| Compound | Symmetry | Case | Method | Result |
|---|---|---|---|---|
| Zr3Al2O | P4132 | S substituting for O, 1 in 4 | r²SCAN+D3(BJ)-ATM | density of states within about 0.4 eV of the Fermi energy 0.462 states/eV per atom |
| Cr$_3$Hf$_3$AsP$_2$ | P$\bar{6}$2m, hexagonal | - | HSE06 | density of states within about 0.4 eV of the Fermi energy 0.502 states/eV per atom; excess enthalpy over a mechanical mixture of P$\bar{6}$2m HfCrP and P$\bar{6}$2m HfCrAs 36.32 meV per atom |